ZrV2Ga4 in I4/mmm
functional: r2SCAN+D3(BJ)-ATM
formation energy from the elements: -0.5 eV/atom

Pd7Pt3 in No. 12
functional: EAM (force field)
lowest zone-center optical phonon frequency (negative if imaginary): 68.55 1/cm

ScSr2SbO6 in No. 12, neutral O vacancy (V_{O}) (4-fold site), supercell size: 30 atoms
functional: r2SCAN meta-GGA
calculated widest gap in the density of states around E_F: 3.006 eV
calculated ε(lowest unoccupied) − ε(highest occupied): 3.006 eV

AlZnAg2Y4 in No. 166, (10-10)-oriented surface, 5.8 Å thick layer
functional: HSE06 hybrid DFT
calculated electronic band gap: 0.0 eV

La3P2 in No. 166
functional: SCAN+rVV10
remark: doubtful: it includes the strain energy of another functional's geometry
formation energy from the elements: -1.4 eV/atom

Sn3S4Se2 in R3, sheet, 3 layers
functional: LAK
remark: doubtful
electron affinity χ: 4.8 eV

Pd8SbP2 in No. 12, (1 0 0)-oriented surface, 10.6 Å thick layer
functional: HSE06 hybrid DFT
remark: doubtful: it includes the strain energy of another functional's geometry
surface energy: 1.1 J m-2

Al3InAs2Sb2 in No. 160, (11-20)-oriented surface, 4.3 Å thick layer
functional: r2SCAN meta-GGA
surface energy: 0.5 J m-2